Simulation summary

A Zn atom (bonded to 4 O; 3.73 Å from the defect) at an O vacancy holding one H (charge +1; as H on metal; the missing O was bonded to 1 In, 1 Ga and 1 Zn; nearest metals Zn at 1.8 Å, Ga at 2.2 Å, In at 2.2 Å, Ga at 3.2 Å and Zn at 3.7 Å) in amorphous InGaZnO4 of low density (4.75 g/cm³) was studied in LAK on r2SCAN geometries (remark: such values missed their lab check; a learned potential made the glass), where its quadrupole coupling C_Q of ⁶⁷Zn equals -18.0 MHz.